First-principles data

Formula & System & Functional & Remark & Isotropic ¹H hyperfine coupling [MHz] & Principal ¹H hyperfine value (smallest in size) [MHz] & Principal ¹H hyperfine value (middle in size) [MHz] & Principal ¹H hyperfine value (largest in size) [MHz] \\
\hline
a-In-Zn-O (cation ratio In:Zn = 1:5) & H atom (neighbours Zn at 1.69 Å (which has 4 O), Zn at 1.73 Å (3 O); nearest O at 2.31 and 2.50 Å) at interstitial H (charge 0; as H on metal; nearest metals Zn at 1.7 Å, Zn at 1.7 Å, Zn at 2.4 Å, Zn at 2.7 Å and Zn at 2.8 Å) & r2SCAN & a learned potential made the glass; this form is never the stable one in HSE06 & 542 & 541 & 542 & 543 \\
amorphous InGaZnO4 of low density (5.53 g/cm³) & H atom (neighbours Zn at 1.75 Å (which has 2 O), Zn at 1.77 Å (3 O); nearest O at 2.61 and 2.91 Å) at an O vacancy holding two H (charge +1; as two H on metals; the missing O was bonded to 1 Ga and 2 Zn; nearest metals Zn at 1.8 Å, Ga at 2.2 Å, Zn at 2.5 Å, Zn at 3.3 Å and Ga at 3.7 Å) & LAK on r2SCAN geometries & a learned potential made the glass; the structure isn't a minimum in HSE06; this form is never the stable one in HSE06 & 428 & 428 & 428 & 429 \\
a-In–Ga–Zn–O with cation ratio In:Ga:Zn = 1:1:2 & H atom (neighbours Ga at 1.66 Å (which has 4 O), In at 2.17 Å (4 O); nearest O at 2.38 and 2.51 Å) at an O vacancy holding one H (charge 0; as H on metal; the missing O was bonded to 2 Ga and 1 Zn; nearest metals Ga at 1.9 Å, Zn at 2.5 Å, Ga at 2.7 Å, Zn at 3.1 Å and Zn at 3.2 Å) & LAK on r2SCAN geometries & not checked against measurements; a learned potential made the glass; this form is never the stable one in HSE06 & 18.2 & 16.3 & 16.5 & 21.6 \\
a-In–Ga–Zn–O with cation ratio In:Ga:Zn = 4:1:1 & H atom (neighbours Zn at 1.73 Å (which has 4 O); nearest O at 2.21 and 2.54 Å) at interstitial H (charge 0; as H on metal; nearest metals Zn at 1.7 Å, In at 2.7 Å, In at 2.7 Å, In at 2.8 Å and In at 3.0 Å) & LAK on r2SCAN geometries & a learned potential made the glass; this form is never the stable one in HSE06 & 829 & 828 & 829 & 829 \\
amorphous Ga2O3 & H atom (neighbours Ga at 1.61 Å (which has 4 O), Ga at 1.76 Å (3 O); nearest O at 2.55 and 2.56 Å) at an O vacancy holding one H (charge 0; as H on metal; the missing O was bonded to 3 Ga; nearest metals Ga at 1.7 Å, Ga at 1.8 Å, Ga at 2.1 Å, Ga at 3.4 Å and Ga at 3.4 Å) & HSE06 on r2SCAN geometries & not checked against measurements; a learned potential made the glass; this form is never the stable one in HSE06 & 114 & 106 & 109 & 128 \\
a-Ga-Zn-O (cation ratio Ga:Zn = 1:1) & H atom (neighbours Zn at 1.68 Å (which has 5 O); nearest O at 2.38 and 2.49 Å) with the most spin in its sphere at interstitial H (charge 0; as H on metal; nearest metals Zn at 1.7 Å, Zn at 2.4 Å, Ga at 2.6 Å, Zn at 2.9 Å and Ga at 3.0 Å) & r2SCAN & a learned potential made the glass; this form is never the stable one in HSE06 & 909 & 907 & 909 & 912 \\
a-In-Ga-O (cation ratio In:Ga = 1:5) & H atom (neighbours Ga at 2.06 Å (which has 4 O); nearest O at 2.21 and 2.46 Å; H at 2.20 Å) with the most spin in its sphere at an O vacancy holding two H (charge +1; as two H on metals; the missing O was bonded to 1 In and 3 Ga; nearest metals Ga at 2.1 Å, Ga at 2.3 Å, In at 2.3 Å, Ga at 2.9 Å and In at 3.6 Å) & r2SCAN & a learned potential made the glass; the structure isn't a minimum in HSE06; this form is never the stable one in HSE06 & 1201 & 1194 & 1201 & 1210 \\
amorphous In-Ga-Zn oxide (In:Ga:Zn = 1:2:1) & H atom (neighbours Ga at 1.61 Å (which has 3 O); nearest O at 2.55 and 2.64 Å) at an O vacancy holding one H (charge 0; as H on metal; the missing O was bonded to 1 In and 2 Ga; nearest metals Ga at 1.9 Å, In at 2.6 Å, Ga at 2.7 Å, In at 3.0 Å and In at 3.6 Å) & LAK on r2SCAN geometries & not checked against measurements; a learned potential made the glass; this form is never the stable one in HSE06 & 27.8 & 22.6 & 22.8 & 38.1 \\